Sc3Ru3GeSi2 in P-62m by DFT (r2SCAN) → optical absorption per unit volume of a small spherical particle in water between 400 and 700 nm 11 μm²/μm³, optical absorption per unit volume of a small spherical particle in water between 700 and 1350 nm 3.2 μm²/μm³
NiGeTe4 in P2/m by r2SCAN+rVV10 → optical absorption per unit volume of a small spherical particle in water between 400 and 700 nm 18 μm²/μm³, optical absorption per unit volume of a small spherical particle in water between 700 and 1350 nm 4.8 μm²/μm³
YMgAu4Al2 in R-3m by DFT (r2SCAN) → optical absorption per unit volume of a small spherical particle in water between 400 and 700 nm 20 μm²/μm³, optical absorption per unit volume of a small spherical particle in water between 700 and 1350 nm 2.5 μm²/μm³
Nb2IrAu in P4/mmm by DFT (r2SCAN) → optical absorption per unit volume of a small spherical particle in water between 400 and 700 nm 12 μm²/μm³, optical absorption per unit volume of a small spherical particle in water between 700 and 1350 nm 3.9 μm²/μm³